First-principles data

With transition-state theory on r2SCAN+rVV10 (no better than guessing on published processes), we obtain for the initial uptake of TiCl4 with no inhibitor on Ru(0001) (clean) vs. a-TiO2 (4.1 OH nm⁻²) (under 10 Pa of precursor) (remark: this method missed its lab check on sticking probabilities; first steps on ideal surfaces, not a film's selectivity; one patch of a glass that a learned potential made; this approach missed its lab check on selectivity; uptake on Ru(0001) may be too high; uptake on TiO2 may be too high) a log10 of the uptake selectivity for Ru(0001) over TiO2 (ratio of rates) at 150 °C of 0.0, a log10 of the uptake selectivity for Ru(0001) over TiO2 (ratio of rates) at 250 °C of 0.0 and a log10 of the uptake selectivity for Ru(0001) over TiO2 (ratio of rates) at 350 °C of 0.0.